First-principles data

Crystal; Symmetry; Case; Theory; Remark; Result
germanium (Ge); -; Sn diffusing interstitially, q=+2; HSE06 hybrid DFT; -; migration barrier (in all three dimensions) 1.35 eV
ZnO; P63mc; Ge migration by the interstitial mechanism, wurtzite, charge +4; r2SCAN meta-GGA; In r2SCAN a form with the displaced host atom further from the guest, or the host further rearranged, lies up to 0.5 eV below the lowest compact form; "migration barrier (within the (0 0 1) plane) 1.57 eV; upper bound on the migration barrier (in all three dimensions) 1.68 eV"
AlN; -; N migration by the vacancy mechanism, wurtzite, charge +3; CCSD(T) embedded in RPA+; not checked against measurements; migration barrier (one hop, over the second shortest distance, 3.11 Å) 3.05 eV
Cu2O; Pn-3m; Ge migration by the interstitial mechanism, cuprite, charge +2; r2SCAN meta-GGA; -; migration barrier (in all three dimensions) 0.34 eV